Computed values

non-crystalline HfO2 with 6.7 surface OH groups per square nanometer, reaction OH* + toluidine → C7H8N* + H2O (toluidine = p-toluidine), 1.19 nm² surface unit cell, gas-phase pressure of 10 Pa; transition-state theory on HSE06-D3(BJ)//r2SCAN+rVV10 (remark: r2SCAN+rVV10 missed its lab check on sticking probabilities; one patch of a glass that a learned potential made); base-10 logarithm of the reactive sticking coefficient, 250 °C -4.5
non-crystalline SiO2 with 4.1 surface OH groups per square nanometer, reaction O-[C3H9Si]* + Y(MeCp)3 → O-Y(MeCp)2* + [C3H9Si]MeCp (Y(MeCp)3 = tris(methylcyclopentadienyl)yttrium) at a full inhibitor layer of (dimethylamino)trimethylsilane (bound by SiMe3(NMe2) + H* → SiC3H9* + C2H7N; 2.8 per nm²), cell footprint 1.45 nm²; rev-vdW-DF2//r2SCAN+rVV10 (remark: not checked against measurements; a higher saddle may lie on the way; one patch of a glass that a learned potential made; the slab has a lower form); transition-state energy referenced to the reactants at infinite separation 3.05 eV; ΔE‡ (from the adsorbed state) 3.74 eV
bare Mo(110) surface, reaction [C5H14NSi]* + Ta(NtBu)(NMe2)3 → NMe2* + [C5H14NSi]Ta(NtBu)(NMe2)2* (Ta(NtBu)(NMe2)3 = (tert-butylimido)tris(dimethylamido)tantalum) at a full inhibitor layer of (dimethylamino)trimethylsilane (bound by SiMe3(NMe2) → SiC5H14N* + ½ H2; 2.0 per nm²), 1.54 nm² surface unit cell, gas-phase pressure of 10 Pa; transition-state theory on rev-vdW-DF2//r2SCAN+rVV10 (remark: not checked against measurements; an unconfirmed saddle; the product can fall back, so it assumes a further step that takes 1 s; with estimated vibrations); log10(r_net / s⁻¹) per site at 150 °C, competing reactions neglected -25.3; log10(r_net / s⁻¹) per site at 250 °C, competing reactions neglected -21.7; log10(r_net / s⁻¹) per site at 350 °C, competing reactions neglected -20.4
bare W(110), bis(ethylcyclopentadienyl)ruthenium adsorbed on a full inhibitor layer of aniline (bound by aniline → C6H6N* + ½ H2; 2.7 per nm²), less one molecule per cell,, 1.48 nm² cell, gas at 10 Pa; transition-state theory on r2SCAN+rVV10 (remark: not checked against measurements; with estimated vibrations); log10 of the equilibrium fractional coverage by the intact molecule at 250 °C, ignoring reactions -4.5
bare Cu(111) surface, reaction CoCp(CO)2 → Co(C5H5)(CO)* + CO* (CoCp(CO)2 = dicarbonyl(cyclopentadienyl)cobalt) at a full inhibitor layer of aniline (bound by aniline → C6H6N* + ½ H2; 5.4 per nm²), less one molecule per cell,, 1.48 nm² surface unit cell, gas-phase pressure of 10 Pa; transition-state theory on rev-vdW-DF2//r2SCAN+rVV10 (remark: not checked against measurements; from a constrained structure, not a true saddle; the product can fall back, so it assumes a further step that takes 1 s; the top may be a constrained point on the way into the layer; with estimated vibrations); log10(r_net / s⁻¹) per site at 150 °C, competing reactions neglected -34.4; log10(r_net / s⁻¹) per site at 250 °C, competing reactions neglected -30.4; log10(r_net / s⁻¹) per site at 350 °C, competing reactions neglected -27.6
bare Pt(111) surface, reaction C4H10O3P* → C4H9O3P + H* at a full inhibitor layer of butylphosphonic acid (bound by BuPO3H2 → PC4H10O3* + ½ H2; 4.8 per nm²), cell footprint 1.67 nm²; transition-state theory on optB88-vdW//r2SCAN+rVV10 (remark: r2SCAN+rVV10 missed its lab check on layers' densities and losses; other bonds change too; the reference surface relaxed to a lower form); −kB d ln k_des/d(1/T) of the gaseous product at 250 °C 2.53 eV; log10 k_des (k_des in s⁻¹) for the gaseous product at 250 °C -3.0
non-crystalline Ta2O5 with 4.7 surface OH groups per square nanometer, reaction Ru(tmm)(CO)3 → Ru(tmm)(CO)2* + CO (Ru(tmm)(CO)3 = tricarbonyl(trimethylenemethane)ruthenium) at a full inhibitor layer of butylphosphonic acid (bound by BuPO3H2 + OH* → PC4H10O3* + H2O; 4.7 per nm²), 1.27 nm² surface unit cell, gas-phase pressure of 10 Pa; transition-state theory on rev-vdW-DF2//r2SCAN+rVV10 (remark: not checked against measurements; a structure isn't fully relaxed; from a constrained structure, not a true saddle; one patch of a glass that a learned potential made; other bonds change too; the inhibitors move aside, over an unknown barrier; the slab has a lower form; with estimated vibrations); log10 of the forward rate constant from the adsorbed state (s⁻¹) at 250 °C -82.8
bare Si-Co-Si-terminated CoSi2(111) surface, reaction Hf(NMe2)4 → C8H23HfN4* + H* (by C-H scission; Hf(NMe2)4 = tetrakis(dimethylamido)hafnium) at a full inhibitor layer of (dimethylamino)trimethylsilane (bound by SiMe3(NMe2) → SiC5H14N* + H*; 2.7 per nm²), less one molecule per cell,, 1.10 nm² surface unit cell, gas-phase pressure of 10 Pa; transition-state theory on optB88-vdW//r2SCAN+rVV10 (remark: not checked against measurements; assumes that the H is carried off; with estimated vibrations); log10(r_net / s⁻¹) per site at 150 °C, competing reactions neglected -13.7; log10(r_net / s⁻¹) per site at 250 °C, competing reactions neglected -11.2; log10(r_net / s⁻¹) per site at 350 °C, competing reactions neglected -10.8
bare TiN(100), reaction Ru(tmm)(CO)3 → Ru(tmm)(CO)2* + CO* (Ru(tmm)(CO)3 = tricarbonyl(trimethylenemethane)ruthenium) at a full inhibitor layer of p-toluidine (bound by toluidine → C7H8N* + ½ H2; 5.6 per nm²), 1.78 nm² cell, gas at 10 Pa; transition-state theory on optB88-vdW//r2SCAN+rVV10 (remark: not checked against measurements; a surface atom is drawn up, over an unknown barrier; from a constrained structure, not a true saddle; its electronic state is in doubt; with estimated vibrations); activation energy for reaction out of the adsorbed state from the Arrhenius equation at 250 °C 6.52 eV; log10 of the forward rate constant from the adsorbed state (s⁻¹) at 250 °C -51.6; base-10 logarithm of the reactive sticking coefficient, 250 °C -65.6
β-Si3N4(0001) with 6.0 OH and 6.0 NH per nm², carrying the product of O-H* + Ru(PhEt)(Et-chd) → O-Ru(PhEt)(Et-chd·H)*, reaction Ru(PhEt)(Et-chd·H)* + H2 → RuH(PhEt)* + Et-chd·H2, 1.50 nm² surface unit cell, gas-phase pressure of 10 Pa; transition-state theory on rev-vdW-DF2//r2SCAN+rVV10 (remark: not checked against measurements; a lower path may exist; the slab has a lower form); activation energy for reaction out of the adsorbed state from the Arrhenius equation at 250 °C 0.83 eV; log10 of the forward rate constant from the adsorbed state (s⁻¹) at 250 °C 2.7; base-10 logarithm of the reactive sticking coefficient, 250 °C -10.8
Ru(0001) surface with a full monolayer of hydrogen adsorbed at fcc sites, reaction MoOCl4 → MoOCl3* + Cl*, cell footprint 1.01 nm²; RPBE//r2SCAN+rVV10 (remark: r2SCAN+rVV10 missed its lab check on barriers; the saddle may be that of another motion); transition-state energy referenced to the reactants at infinite separation 0.83 eV
bare cubic TaN(100), distorted, (cyclopentadienyl)trimethoxohafnium adsorbed, 1.54 nm² cell, gas at 10 Pa; transition-state theory on rev-vdW-DF2//r2SCAN+rVV10 (remark: not checked against measurements; a structure isn't fully relaxed; its electronic state is in doubt; the ideal slab's distortion is peculiar to this cell); log10 of the equilibrium fractional coverage by the intact molecule at 250 °C, ignoring reactions 0.0
bare Rh(111) surface, reaction Hf(NMe2)4 → Hf(NMe2)3* + NMe2* (Hf(NMe2)4 = tetrakis(dimethylamido)hafnium) at a full inhibitor layer of butanethiol (bound by BuSH → C4H9S* + ½ H2; 7.0 per nm²), 0.99 nm² surface unit cell, gas-phase pressure of 10 Pa; transition-state theory on r2SCAN+rVV10 (remark: not checked against measurements; a structure isn't fully relaxed; a surface atom is drawn up, over an unknown barrier; from a constrained structure, not a true saddle; r2SCAN+rVV10's magnetism here may be an artefact; the top may be a constrained point on the way into the layer; with estimated vibrations); log10(ν / s⁻¹) of the reaction out of the adsorbed state at 250 °C 8.5; log10 of the forward rate constant from the adsorbed state (s⁻¹) at 250 °C -41.9
Si0.5Ge0.5(100)-(2×1), with one H on each dimer atom, reaction Si-H* + HfCp(NMe2)3 → Si-Hf(C5H5)(NMe2)2* + HNMe2 (HfCp(NMe2)3 = (cyclopentadienyl)tris(dimethylamido)hafnium), 1.22 nm² cell; r2SCAN+rVV10 (remark: this method missed its lab check on barriers; one random arrangement of the alloy); ΔE‡ (from the adsorbed state) 0.56 eV; transition-state energy referenced to the reactants at infinite separation -0.12 eV
Si(100)-(2×1) with one Si–NH2 and one Si–H per dimer and all Si–NH2 sites along the same edge of the row, HfCl4 adsorbed, 1.18 nm² surface unit cell, gas-phase pressure of 10 Pa; transition-state theory on HSE06-D3(BJ)//r2SCAN+rVV10 (remark: not checked against measurements); log10 of the equilibrium fractional coverage by the intact molecule at 250 °C, ignoring reactions 0.0
amorphous RuO2 film on Ru(0001) bearing 3.8 OH/nm² (model of the native oxide on Ru), reaction O-H* + Ru(chd)(CO)3 → O-Ru(CO)3(chd·H)* (Ru(chd)(CO)3 = tricarbonyl(1,3-cyclohexadiene)ruthenium), cell footprint 1.57 nm²; r2SCAN+rVV10 (remark: one patch of a glass that a learned potential made; other bonds change too); transition-state Bader charge of the reacting H atom 0.35 e; transition-state Bader charge of the reacting Ru atom 0.87 e; transition-state Bader charge of the reacting C atom -0.15 e